Simulation summary

Calculations on Cu4In4Se7S (Imm2) with r2SCAN yield a lattice constant a of 8.191 Å, a lattice constant b of 8.203 Å, a lattice constant c of 11.50 Å, a density of 5.582 g/cm³ and a mean distance to the nearest neighbour of 2.431 Å.
Calculations on FePt6Ni (P4/mmm, #123) (+4.5% biaxial strain in the (001) plane) with PBEsol yield a lattice constant a of 5.676 Å, a lattice constant c of 7.220 Å, a density of 18.35 g/cm³, a mean distance to the nearest neighbour of 2.698 Å, a shortest distance from Fe to its first shell of neighbours of 2.697 Å and a longest distance from Fe to its first shell of neighbours of 2.838 Å.